Crystal  Case  Theory  C-O distance in the transition state (breaking bond) [Å]  Magnitude of the transition state's imaginary frequency (rigid slab) [cm-1]  Net Bader charge on the adsorbate in the transition state [e]  Zero-point correction to the forward barrier [eV]
reaction CH3OH* → CH3* + OH* on Ir(111) precovered with 1.9 (MeCp) per nm²  slab cell with a surface area of 1.61 nm²  rev-vdW-DF2  2.23  434  -0.30  -0.11
dissociation of adsorbed CH₃O into adsorbed CH₃ and O on the Hf/N-terminated HfN(100) surface  -  rev-vdW-DF2  1.96  588  -1.06  -0.12
the reaction CH3OH* → CH3* + OH* on Ru(0001) precovered with 5.9 CH3 per nm²  1.02 nm² cell  rev-vdW-DF2  2.20  350  -0.34  -0.17